First-principles data

harmonic phonons (r2SCAN, with PBEsol+U's Born charges) predicts that Li$_{31}$MnO$_{8}$SeCl$_{15}$ (P4mm, no. 99) has a softest optical mode frequency at the Γ point (r2SCAN, negative for an unstable mode) of -47 cm⁻¹, a highest q = 0 phonon frequency from the analytic part of the r2SCAN dynamical matrix of 657 cm⁻¹, a lowest r2SCAN phonon frequency at zone-boundary points q = G/2 (negative if imaginary) of -47 cm⁻¹, a frequency of the leading phonon instability in r²SCAN (negative, 0 if no mode is unstable) of -47 cm⁻¹ and a highest lattice vibrational frequency from the r2SCAN meta-GGA of 657 cm⁻¹. r2SCAN, harmonic predicts that LaTh$_{2}$Ru$_{3}$ (Pmmn, no. 59) has a softest optical mode frequency at the Γ point (r2SCAN, negative for an unstable mode) of -22 cm⁻¹, a highest q = 0 phonon frequency from the analytic part of the r2SCAN dynamical matrix of 167 cm⁻¹, a lowest r2SCAN phonon frequency at zone-boundary points q = G/2 (negative if imaginary) of -37 cm⁻¹, a frequency of the leading phonon instability in r²SCAN (negative, 0 if no mode is unstable) of -37 cm⁻¹ and a highest lattice vibrational frequency from the r2SCAN meta-GGA of 167 cm⁻¹. harmonic phonons (r2SCAN+rVV10, with PBEsol+U's Born charges) gives BaBi$_{2}$Ru$_{8}$O$_{24}$ (Cm, no. 8) a softest optical mode frequency at the Γ point (r2SCAN, negative for an unstable mode) of 25 cm⁻¹, a highest q = 0 phonon frequency from the analytic part of the r2SCAN dynamical matrix of 679 cm⁻¹, a lowest r2SCAN phonon frequency at zone-boundary points q = G/2 (negative if imaginary) of 12 cm⁻¹, a frequency of the leading phonon instability in r²SCAN (negative, 0 if no mode is unstable) of 0 cm⁻¹, a highest lattice vibrational frequency from the r2SCAN meta-GGA of 698 cm⁻¹ and an average phonon frequency ⟨ω⟩ calculated with r2SCAN of 363 cm⁻¹. r2SCAN+rVV10, harmonic predicts that CsZr$_{4}$N$_{5}$ (R$\bar{3}$m, no. 166) has a softest optical mode frequency at the Γ point (r2SCAN, negative for an unstable mode) of 51 cm⁻¹, a highest q = 0 phonon frequency from the analytic part of the r2SCAN dynamical matrix of 586 cm⁻¹, a lowest r2SCAN phonon frequency at zone-boundary points q = G/2 (negative if imaginary) of 27 cm⁻¹, a frequency of the leading phonon instability in r²SCAN (negative, 0 if no mode is unstable) of 0 cm⁻¹, a highest lattice vibrational frequency from the r2SCAN meta-GGA of 623 cm⁻¹ and an average phonon frequency ⟨ω⟩ calculated with r2SCAN of 321 cm⁻¹. r2SCAN, harmonic gives silver hexafluorotantalate (P4$_{2}$/mcm, no. 132) a softest optical mode frequency at the Γ point (r2SCAN, negative for an unstable mode) of -32 cm⁻¹, a highest q = 0 phonon frequency from the analytic part of the r2SCAN dynamical matrix of 691 cm⁻¹, a lowest r2SCAN phonon frequency at zone-boundary points q = G/2 (negative if imaginary) of -41 cm⁻¹, a frequency of the leading phonon instability in r²SCAN (negative, 0 if no mode is unstable) of -41 cm⁻¹ and a highest lattice vibrational frequency from the r2SCAN meta-GGA of 691 cm⁻¹. r2SCAN, harmonic predicts that KBa$_{5}$Po(BO$_{3}$)$_{3}$ (I4/mcm, no. 140) has a softest optical mode frequency at the Γ point (r2SCAN, negative for an unstable mode) of 37 cm⁻¹, a highest q = 0 phonon frequency from the analytic part of the r2SCAN dynamical matrix of 1293 cm⁻¹, a lowest r2SCAN phonon frequency at zone-boundary points q = G/2 (negative if imaginary) of 38 cm⁻¹, a frequency of the leading phonon instability in r²SCAN (negative, 0 if no mode is unstable) of 0 cm⁻¹, a highest lattice vibrational frequency from the r2SCAN meta-GGA of 1315 cm⁻¹ and an average phonon frequency ⟨ω⟩ calculated with r2SCAN of 367 cm⁻¹. r2SCAN+rVV10, harmonic gives ThZrBi (I4/mmm, no. 139) a softest optical mode frequency at the Γ point (r2SCAN, negative for an unstable mode) of 58 cm⁻¹, a highest q = 0 phonon frequency from the analytic part of the r2SCAN dynamical matrix of 208 cm⁻¹, a lowest r2SCAN phonon frequency at zone-boundary points q = G/2 (negative if imaginary) of 18 cm⁻¹, a frequency of the leading phonon instability in r²SCAN (negative, 0 if no mode is unstable) of 0 cm⁻¹, a highest lattice vibrational frequency from the r2SCAN meta-GGA of 210 cm⁻¹ and an average phonon frequency ⟨ω⟩ calculated with r2SCAN of 111 cm⁻¹. r2SCAN, harmonic predicts that CaYNi$_{4}$ (F$\bar{4}$3m, no. 216) has a softest optical mode frequency at the Γ point (r2SCAN, negative for an unstable mode) of 140 cm⁻¹, a highest q = 0 phonon frequency from the analytic part of the r2SCAN dynamical matrix of 244 cm⁻¹, a lowest r2SCAN phonon frequency at zone-boundary points q = G/2 (negative if imaginary) of 84 cm⁻¹, a frequency of the leading phonon instability in r²SCAN (negative, 0 if no mode is unstable) of 0 cm⁻¹, a highest lattice vibrational frequency from the r2SCAN meta-GGA of 244 cm⁻¹ and an average phonon frequency ⟨ω⟩ calculated with r2SCAN of 167 cm⁻¹. r2SCAN, harmonic predicts that Y$_{16}$PtSi$_{11}$ (P$\bar{4}$, no. 81) has a softest optical mode frequency at the Γ point (r2SCAN, negative for an unstable mode) of 53 cm⁻¹, a highest q = 0 phonon frequency from the analytic part of the r2SCAN dynamical matrix of 303 cm⁻¹, a lowest r2SCAN phonon frequency at zone-boundary points q = G/2 (negative if imaginary) of 41 cm⁻¹, a frequency of the leading phonon instability in r²SCAN (negative, 0 if no mode is unstable) of 0 cm⁻¹, a highest lattice vibrational frequency from the r2SCAN meta-GGA of 311 cm⁻¹ and an average phonon frequency ⟨ω⟩ calculated with r2SCAN of 173 cm⁻¹. r2SCAN+rVV10, harmonic gives Zr2TeI2 (P63/mmc) a softest optical mode frequency at the Γ point (r2SCAN, negative for an unstable mode) of 14 cm⁻¹, a highest q = 0 phonon frequency from the analytic part of the r2SCAN dynamical matrix of 219 cm⁻¹, a lowest r2SCAN phonon frequency at zone-boundary points q = G/2 (negative if imaginary) of 10 cm⁻¹, a frequency of the leading phonon instability in r²SCAN (negative, 0 if no mode is unstable) of 0 cm⁻¹, a highest lattice vibrational frequency from the r2SCAN meta-GGA of 220 cm⁻¹ and an average phonon frequency ⟨ω⟩ calculated with r2SCAN of 139 cm⁻¹. r2SCAN, harmonic gives Ce$_{2}$AsO$_{2}$ (P$\bar{3}$m1, no. 164) a softest optical mode frequency at the Γ point (r2SCAN, negative for an unstable mode) of 107 cm⁻¹, a highest q = 0 phonon frequency from the analytic part of the r2SCAN dynamical matrix of 396 cm⁻¹, a lowest r2SCAN phonon frequency at zone-boundary points q = G/2 (negative if imaginary) of 70 cm⁻¹, a frequency of the leading phonon instability in r²SCAN (negative, 0 if no mode is unstable) of 0 cm⁻¹, a highest lattice vibrational frequency from the r2SCAN meta-GGA of 396 cm⁻¹ and an average phonon frequency ⟨ω⟩ calculated with r2SCAN of 207 cm⁻¹. r2SCAN, harmonic gives SrZn$_{12}$ (Fm$\bar{3}$c, no. 226) a softest optical mode frequency at the Γ point (r2SCAN, negative for an unstable mode) of 74 cm⁻¹, a highest q = 0 phonon frequency from the analytic part of the r2SCAN dynamical matrix of 238 cm⁻¹, a lowest r2SCAN phonon frequency at zone-boundary points q = G/2 (negative if imaginary) of 57 cm⁻¹, a frequency of the leading phonon instability in r²SCAN (negative, 0 if no mode is unstable) of 0 cm⁻¹, a highest lattice vibrational frequency from the r2SCAN meta-GGA of 238 cm⁻¹ and an average phonon frequency ⟨ω⟩ calculated with r2SCAN of 139 cm⁻¹. r2SCAN+rVV10, harmonic gives CsAgHfSe2S (P21/m) a softest optical mode frequency at the Γ point (r2SCAN, negative for an unstable mode) of 43 cm⁻¹, a highest q = 0 phonon frequency from the analytic part of the r2SCAN dynamical matrix of 298 cm⁻¹, a lowest r2SCAN phonon frequency at zone-boundary points q = G/2 (negative if imaginary) of 23 cm⁻¹, a frequency of the leading phonon instability in r²SCAN (negative, 0 if no mode is unstable) of 0 cm⁻¹, a highest lattice vibrational frequency from the r2SCAN meta-GGA of 317 cm⁻¹ and an average phonon frequency ⟨ω⟩ calculated with r2SCAN of 134 cm⁻¹. r2SCAN, harmonic predicts that Li$_{13}$W$_{15}$N$_{28}$ (P$\bar{3}$, no. 147) has a softest optical mode frequency at the Γ point (r2SCAN, negative for an unstable mode) of 61 cm⁻¹, a highest q = 0 phonon frequency from the analytic part of the r2SCAN dynamical matrix of 788 cm⁻¹, a lowest r2SCAN phonon frequency at zone-boundary points q = G/2 (negative if imaginary) of 30 cm⁻¹, a frequency of the leading phonon instability in r²SCAN (negative, 0 if no mode is unstable) of 0 cm⁻¹, a highest lattice vibrational frequency from the r2SCAN meta-GGA of 788 cm⁻¹ and an average phonon frequency ⟨ω⟩ calculated with r2SCAN of 403 cm⁻¹. r2SCAN+rVV10, harmonic predicts that LuCdAsSe (P3m1, no. 156) has a softest optical mode frequency at the Γ point (r2SCAN, negative for an unstable mode) of 69 cm⁻¹, a highest q = 0 phonon frequency from the analytic part of the r2SCAN dynamical matrix of 203 cm⁻¹, a lowest r2SCAN phonon frequency at zone-boundary points q = G/2 (negative if imaginary) of 19 cm⁻¹, a frequency of the leading phonon instability in r²SCAN (negative, 0 if no mode is unstable) of 0 cm⁻¹, a highest lattice vibrational frequency from the r2SCAN meta-GGA of 229 cm⁻¹ and an average phonon frequency ⟨ω⟩ calculated with r2SCAN of 125 cm⁻¹. r2SCAN, harmonic gives LaGa2 (P6/mmm) a softest optical mode frequency at the Γ point (r2SCAN, negative for an unstable mode) of 60 cm⁻¹, a highest q = 0 phonon frequency from the analytic part of the r2SCAN dynamical matrix of 246 cm⁻¹, a lowest r2SCAN phonon frequency at zone-boundary points q = G/2 (negative if imaginary) of 36 cm⁻¹, a frequency of the leading phonon instability in r²SCAN (negative, 0 if no mode is unstable) of 0 cm⁻¹, a highest lattice vibrational frequency from the r2SCAN meta-GGA of 247 cm⁻¹ and an average phonon frequency ⟨ω⟩ calculated with r2SCAN of 128 cm⁻¹.